DFT results

tetragonal Fe3Ir in P4/mmm, (001)-plane biaxial strain: +2.4%; PBEsol+DMFT; max. long-lived d moment (PM state): 2.271 μB; largest instantaneous d-electron local moment: 2.612 μB
spinel MgTi2O4, under uniaxial strain of -1.2% in the [111] direction; PBEsol+DMFT; max. long-lived d moment (PM state): 0.420 μB; largest instantaneous d-electron local moment: 1.356 μB; quasi-particle mass in units of the bare band mass: 1.733
tetragonal Ca2NbO4 in I4/mmm; PBEsol+DMFT; max. long-lived d moment (PM state): 0.339 μB; largest instantaneous d-electron local moment: 1.490 μB; quasi-particle mass in units of the bare band mass: 1.355
orthorhombic Pd2FeCo in Imm2, at the lattice parameters of Mn2FeCo; PBEsol+DMFT; max. long-lived d moment (PM state): 2.277 μB; largest instantaneous d-electron local moment: 2.586 μB
tetragonal LaRhSiP in P4/nmm; PBEsol+DMFT; max. long-lived d moment (PM state): 0.014 μB; largest instantaneous d-electron local moment: 1.171 μB; quasi-particle mass in units of the bare band mass: 1.031
A15 V3Ge, under uniaxial strain of -1.5% in the [110] direction; PBEsol+DMFT; max. long-lived d moment (PM state): 0.313 μB; largest instantaneous d-electron local moment: 1.891 μB; quasi-particle mass in units of the bare band mass: 1.329
Ni3Tl2SeS in R3m; PBEsol+DMFT; max. long-lived d moment (PM state): 0.111 μB; largest instantaneous d-electron local moment: 0.989 μB; quasi-particle mass in units of the bare band mass: 1.383
tetragonal HfNi2Si2 in I4/mmm, under uniaxial strain of +1.5% in the [100] direction; PBEsol+DMFT; max. long-lived d moment (PM state): 0.048 μB; largest instantaneous d-electron local moment: 0.963 μB; quasi-particle mass in units of the bare band mass: 1.133